{"compound": "monoclinic ZrO2", "system": "Ca_{Zr}–Cl_{O} center", "method": "DFT-HSE06", "remark": "the host may rearrange around Ca_Zr–Cl_O(+3); Ca_Zr–Cl_O(+3) may not be converged; the host may rearrange around Ca_Zr–Cl_O(+2); a lower state of Ca_Zr–Cl_O(+2) may be missing", "transition level above valence band (+3/+2) [eV]": 0.52, "transition level below conduction band (+3/+2) [eV]": 4.69}
{"compound": "orthorhombic CaGeO3 perovskite", "system": "Sb_{Ge}", "method": "DD-RSH-CAM", "transition level above valence band (+1/0) [eV]": 5.15, "transition level below conduction band (+1/0) [eV]": 0.02}
{"compound": "Ba2ScSbO6", "space_group": "Fm-3m", "system": "O vacancy", "method": "DFT-HSE06", "remark": "further charges may be stable", "transition level above valence band (+2/0) [eV]": 2.42, "transition level below conduction band (+2/0) [eV]": 2.93}
{"compound": "Nb2ZnBa3O9", "space_group": "P-3m1", "system": "v_{O}, site 6i at 0.17 0.83 0.68", "method": "DFT-HSE06", "remark": "further charges may be stable", "transition level above valence band (+2/+1) [eV]": 3.67, "transition level below conduction band (+2/+1) [eV]": 0.68, "transition level above valence band (+1/0) [eV]": 3.78, "transition level below conduction band (+1/0) [eV]": 0.57}
{"compound": "La2GeI2", "space_group": "R-3m", "system": "As_{Ge}", "method": "r2SCAN+rVV10 with HSE06 band edges", "remark": "Its formation energy is below zero at every Fermi level, so either the crystal takes up this defect in bulk, or a competing phase that would limit it isn't listed", "transition level above valence band (+1/0) [eV]": 0.69, "transition level below conduction band (+1/0) [eV]": 0.02}
{"compound": "Ba(NO3)Cl", "space_group": "Pnma", "system": "Cl on O's site, site 8d at 0.07 0.55 0.35", "method": "r2SCAN with HSE06 band edges", "remark": "further charges may be stable", "transition level above valence band (+1/0) [eV]": 1.81, "transition level below conduction band (+1/0) [eV]": 3.09, "transition level above valence band (0/-1) [eV]": 2.60, "transition level below conduction band (0/-1) [eV]": 2.30}
{"compound": "ferroelectric orthorhombic HfO2", "system": "Al_{Hf}–Mg_{Hf} center", "method": "DFT-r2SCAN", "remark": "the host may rearrange around Al_Hf–Mg_Hf(0); the host may rearrange around Al_Hf–Mg_Hf(-1)", "transition level above valence band (0/-1) [eV]": 0.42}
{"compound": "Hf7Ca2O16", "space_group": "R-3", "system": "H_{i}", "method": "r2SCAN with HSE06 band edges", "remark": "further charges may be stable", "transition level above valence band (+1/-1) [eV]": 3.40, "transition level below conduction band (+1/-1) [eV]": 2.58}
{"compound": "ScSbSe3", "space_group": "P21/m", "system": "N on Se's site, site 2e at 0.78 0.25 0.51", "method": "DFT-HSE06", "transition level above valence band (0/-1) [eV]": 0.03, "transition level below conduction band (0/-1) [eV]": 1.10}
{"compound": "Ga2GeO5", "space_group": "Cmcm", "system": "Sb_{Ge}", "method": "DD-RSH-CAM", "transition level above valence band (+1/-1) [eV]": 5.70, "transition level below conduction band (+1/-1) [eV]": 0.41}
{"compound": "HfI4", "space_group": "C2/c", "system": "Zr on Hf's site", "method": "r2SCAN+rVV10 with HSE06 band edges", "transition level above valence band (0/-1) [eV]": 2.64, "transition level below conduction band (0/-1) [eV]": 0.22}
{"compound": "Si2N2O", "space_group": "Cmc21", "system": "B_{Si}–v_{N} center", "method": "PBE0", "remark": "B_Si–v_N can rearrange into a lower defect", "transition level above valence band (0/-2) [eV]": 5.72}
{"compound": "Y2OS2", "space_group": "P21/c", "system": "O_{i}", "method": "DD-RSH-CAM", "transition level above valence band (+2/0) [eV]": 0.68, "transition level below conduction band (+2/0) [eV]": 3.37, "transition level above valence band (0/-2) [eV]": 2.25, "transition level below conduction band (0/-2) [eV]": 1.80}
{"compound": "La2SiO5", "space_group": "C2/c", "system": "v_{O}, site 8f at 0.02 0.09 0.89", "method": "DFT-HSE06", "remark": "further charges may be stable", "transition level above valence band (-1/-2) [eV]": 6.17, "transition level below conduction band (-1/-2) [eV]": 0.11}
{"compound": "fergusonite TaLuO4", "space_group": "C2/c", "system": "Lu_{Ta}", "method": "DFT-HSE06", "remark": "further charges may be stable", "transition level above valence band (0/-1) [eV]": 0.79, "transition level below conduction band (0/-1) [eV]": 4.93, "transition level above valence band (-1/-2) [eV]": 1.33, "transition level below conduction band (-1/-2) [eV]": 4.39}
{"compound": "CaF2", "space_group": "Fm-3m", "system": "O on F's site next to Y on Ca's site", "method": "PBE0", "remark": "the host may rearrange around O_F–Y_Ca(+2)", "transition level above valence band (+2/+1) [eV]": 2.04}
{"compound": "In2ZnAg2S5", "space_group": "Cm", "system": "v_{S}, site 2a at 0.71 0 0.47", "method": "DD-RSH-CAM", "transition level above valence band (+2/0) [eV]": 0.46, "transition level below conduction band (+2/0) [eV]": 1.25, "transition level above valence band (0/-1) [eV]": 1.54, "transition level below conduction band (0/-1) [eV]": 0.16}
{"compound": "Al2GeSe", "space_group": "I-42d", "system": "v_{Ge}", "method": "r2SCAN with HSE06 band edges", "remark": "further charges may be stable", "transition level above valence band (+2/0) [eV]": 0.34, "transition level below conduction band (+2/0) [eV]": 1.47, "transition level above valence band (0/-2) [eV]": 1.11, "transition level below conduction band (0/-2) [eV]": 0.70}
{"compound": "KNaSmTaO5", "space_group": "P4/nmm", "system": "O vacancy, site 8j at 0.02 0.02 0.67", "method": "DFT-HSE06", "remark": "further charges may be stable; 4f levels left out", "transition level above valence band (+2/0) [eV]": 3.99, "transition level below conduction band (+2/0) [eV]": 1.09}
{"compound": "Pd3P2S8", "space_group": "P-3m1", "system": "S_{i}", "method": "r2SCAN+rVV10 with HSE06 band edges", "transition level above valence band (+2/+1) [eV]": 0.45, "transition level below conduction band (+2/+1) [eV]": 2.14, "transition level above valence band (+1/0) [eV]": 0.70, "transition level below conduction band (+1/0) [eV]": 1.90, "transition level above valence band (0/-1) [eV]": 2.07, "transition level below conduction band (0/-1) [eV]": 0.53}
{"compound": "bridgmanite (MgSiO3)", "system": "Si_{i}", "method": "r2SCAN with HSE06 band edges", "remark": "further charges may be stable", "transition level above valence band (+4/+2) [eV]": 3.25, "transition level below conduction band (+4/+2) [eV]": 4.68, "transition level above valence band (+2/0) [eV]": 6.16, "transition level below conduction band (+2/0) [eV]": 1.77}
{"compound": "Bi3LuO6", "space_group": "R-3", "system": "v_{O}, site 18f at 0.02 0.17 0.87", "method": "DD-RSH-CAM", "remark": "further charges may be stable", "transition level above valence band (+2/0) [eV]": 2.95, "transition level below conduction band (+2/0) [eV]": 1.15}
{"compound": "alpha-AlLi5O4", "system": "H_{i}", "method": "DFT-HSE06", "transition level above valence band (+1/-1) [eV]": 4.20, "transition level below conduction band (+1/-1) [eV]": 2.43}
{"compound": "zinc-blende InP", "space_group": "F-43m", "system": "P_{In}–P_{In} center", "method": "DFT-r2SCAN", "transition level above valence band (+2/0) [eV]": 0.87, "transition level above valence band (0/-2) [eV]": 1.04}
{"compound": "beta-Si3N4", "space_group": "P63/m", "system": "Al_{Si}–B_{Si} center", "method": "DFT-r2SCAN", "transition level above valence band (-1/-2) [eV]": 1.22}
{"compound": "cubic Sc2O3", "space_group": "Ia-3", "system": "Sc vacancy", "method": "DFT-HSE06", "remark": "the host may rearrange around v_Sc(+1)", "transition level above valence band (+1/0) [eV]": 0.89, "transition level below conduction band (+1/0) [eV]": 4.80}
{"compound": "HfCs2F6", "space_group": "P-3m1", "system": "H_{i}", "method": "DFT-HSE06", "transition level above valence band (+1/-1) [eV]": 6.41, "transition level below conduction band (+1/-1) [eV]": 3.17}
{"compound": "Ca8AsP3I4", "space_group": "R-3m", "system": "I vacancy, site 9d at 0.5 0 0.5", "method": "DFT-HSE06", "transition level above valence band (+1/0) [eV]": 1.45, "transition level below conduction band (+1/0) [eV]": 0.82}
{"compound": "ScLiO2", "space_group": "I41/amd", "system": "Zr_{Sc}", "method": "DD-RSH-CAM", "transition level above valence band (+1/0) [eV]": 6.58, "transition level below conduction band (+1/0) [eV]": 0.87, "transition level above valence band (0/-1) [eV]": 7.01, "transition level below conduction band (0/-1) [eV]": 0.44, "transition level above valence band (-1/-2) [eV]": 7.24, "transition level below conduction band (-1/-2) [eV]": 0.21}
{"compound": "Li3P7", "space_group": "P212121", "system": "Si on P's site, site 4a at 0.03 0.94 0.57", "method": "DFT-HSE06", "remark": "further charges may be stable", "transition level above valence band (0/-1) [eV]": 0.39, "transition level below conduction band (0/-1) [eV]": 2.14}
{"compound": "ZnMgLa2Te5", "space_group": "Cmc21", "system": "F_{Te}, site 4a at 0 0.29 0.02", "method": "r2SCAN+rVV10 with HSE06 band edges", "remark": "further charges may be stable", "transition level above valence band (+1/0) [eV]": 1.34, "transition level below conduction band (+1/0) [eV]": 0.04}
{"compound": "Zn2AlO2N", "space_group": "Cmc21", "system": "N vacancy", "method": "DD-RSH-CAM", "transition level above valence band (+3/+1) [eV]": 1.80, "transition level below conduction band (+3/+1) [eV]": 2.61}